A surface Ir atom (bonded to 9 Ir, and to Se of the adsorbate; 0.1 Å above the adsorbate-free surface's top heavy atom) beside intact adsorbed H2Se on bare Ir(111) (coverage 0.98 per nm²) was studied in RPBE ΔSCF on r²SCAN+rVV10 geometries (remark: its lab check passed, but had no case like this; at best metastable, as a reacted form is lower), where its binding energy of the Ir 4f7/2 photoemission line (zero at the Fermi level, calibrated using one measured line) equals 60.64 eV and its Ir 4f7/2 BE shift from the substrate signal equals -0.17 eV.